LaInGe (P-6m2) by PET-OMat-S (machine-learned potential) -> formation energy from the elements -0.56 eV per atom
Ta2CN (Cm, No. 8) by GGA-PBE (remark: doubtful: it includes the strain energy of another functional's geometry) -> formation energy from the elements -0.83 eV per atom